Calculated properties

C6H18AlCl3N2 (space group #62), under uniaxial strain of +1% in the [100] direction | optB88-vdW (remark: doubtful: the result may have an error that comes from the set-up or the analysis) | average electron effective mass: 1.35 m_0
Fe3Ni5 (space group R-3m) | EAM (force field) | cell volume per atom: 11 Å3/atom
MnSnS3 (space group #11), magnetic moments reversed on every other (010) plane | r²SCAN+rVV10 | net magnetic moment μ: 0.0 μB/atom
Ca4ZnPb2 (space group #166) | PBEsol | B_0: 33 GPa
V3IrGaTe8 (space group #160) | r2SCAN | net magnetic moment μ: 0.3 μB/atom
LiHg2TlTe4 (space group #121) | HSE06 | cell volume per atom: 35 Å3/atom
Ti2Nb2WRu3 (space group #107) | HSE06 (remark: doubtful: it includes the strain energy of another functional's geometry) | E_f: -0.6 eV/atom
Ba2Cd2As2O (space group #139) | r2SCAN | cell volume per atom: 26 Å3/atom